Simulation summary

gas-phase dissociative ionization e⁻ + RhCp(CO)(NMe3) → RhCp(NMe3) + CO⁺ + 2 e⁻ / B2GP-PLYP-D3(BJ)//ωB97X-D3(BJ) (remark: not checked against measurements) / 0 K thermochemical threshold energy 16.64 eV
gas-phase electron–SiCl$_{2}$(NCO) collision process yielding the SiCl(NCO)⁺ fragment ion, a neutral Cl atom and 2 free electrons / r2SCAN-D4//ωB97X-D3(BJ) (remark: not checked against measurements) / 0 K thermochemical threshold energy 12.25 eV
electron-impact dissociative attachment of HfCl(OH)$_{3}$ gas forming Hf(OH)$_{3}$ and Cl⁻ / ωB97M-V//ωB97X-D3(BJ) (remark: not checked against measurements) / 0 K thermochemical threshold energy 1.83 eV
gas-phase DEA pathway from ZrCl$_{2}$(NH$_{2}$) to the fragment anion NH$_{2}$⁻ and its neutral counterpart ZrCl$_{2}$ / r2SCAN-D4//ωB97X-D3(BJ) (remark: not checked against measurements) / 0 K thermochemical threshold energy 3.89 eV
gas-phase dissociative ionization e⁻ + MoO2(OMe)2 → MoO(OMe)2 + O⁺ + 2 e⁻ / PBE0-D3(BJ)//ωB97X-D3(BJ) (remark: not checked against measurements; a ground state's spin is unsure) / 0 K thermochemical threshold energy 20.39 eV
the gas-phase dissociative ionization e⁻ + MgCl(OEt) → Mg(OEt) + Cl⁺ + 2 e⁻ / B2GP-PLYP-D3(BJ)//ωB97X-D3(BJ) (remark: not checked against measurements) / 0 K thermochemical threshold energy 17.61 eV
gas-phase dissociative ionization e⁻ + SiF3(OiPr) → SiF3 + OiPr⁺ (rearranged) + 2 e⁻ / r2SCAN-D4//ωB97X-D3(BJ) (remark: not checked against measurements) / 0 K thermochemical threshold energy 10.83 eV
gas-phase ion-pair formation e⁻ + ZrCl4(NMe3) → ZrCl3(NMe3)⁺ + Cl⁻ + e⁻ / B2GP-PLYP-D3(BJ)//ωB97X-D3(BJ) (remark: not checked against measurements) / 0 K thermochemical threshold energy 6.92 eV
formation of the SnF(NH$_{2}$)$_{2}$⁺/NH$_{2}$⁻ ion pair in electron collisions with free SnF(NH$_{2}$)$_{3}$ molecules / ωB97M-V//ωB97X-D3(BJ) (remark: not checked against measurements) / 0 K thermochemical threshold energy 10.01 eV
gas-phase dissociative electron attachment e⁻ + HfBr(NMe2) → Hf(NMe2) + Br⁻ / r2SCAN-D4//ωB97X-D3(BJ) (remark: not checked against measurements; the spin-orbit correction may lower a closed shell slightly too much) / 0 K thermochemical threshold energy 1.34 eV
the gas-phase ion-pair formation e⁻ + SiFClBrI → SiClBrI⁺ + F⁻ + e⁻ / ωB97M-V//ωB97X-D3(BJ) (remark: not checked against measurements) / 0 K thermochemical threshold energy 10.55 eV
gas-phase dissociative ionization e⁻ + HfH(NMe2)3 → HfH(NMe2)2 + NMe2⁺ + 2 e⁻ / PBE0-D3(BJ)//ωB97X-D3(BJ) (remark: not checked against measurements; a ground state's spin is unsure; the ion is taken intact, though it has a lower isomer) / 0 K thermochemical threshold energy 12.80 eV
electron-induced loss of a singly charged oxygen cation from gas-phase MoO$_{2}$F$_{2}$ leaving neutral MoOF$_{2}$ and 2 free electrons / PBE0-D3(BJ)//ωB97X-D3(BJ) (remark: not checked against measurements) / 0 K thermochemical threshold energy 19.97 eV
the gas-phase dissociative ionization e⁻ + SiHBr2 → SiHBr⁺ + Br + 2 e⁻ / PBE0-D3(BJ)//ωB97X-D3(BJ) (remark: not checked against measurements) / 0 K thermochemical threshold energy 11.71 eV
the gas-phase dissociative electron attachment e⁻ + SnEt3Cl → SnEt3⁻ + Cl / PBE0-D3(BJ)//ωB97X-D3(BJ) (remark: not checked against measurements) / 0 K thermochemical threshold energy 2.74 eV
the gas-phase dissociative ionization e⁻ + ZrCpF → ZrF + Cp⁺ + 2 e⁻ / PBE0-D3(BJ)//ωB97X-D3(BJ) (remark: not checked against measurements; a ground state's spin is unsure) / 0 K thermochemical threshold energy 13.11 eV